compound, symmetry, system, method, energy relative to the unstrained structure [meV per atom], τ_shear [GPa]
Sc2H2FBr3, "P3m1, No. 156", +2.25% shear strain between [11-20] and [0001], r²SCAN+D3(BJ), 0.212, 0.170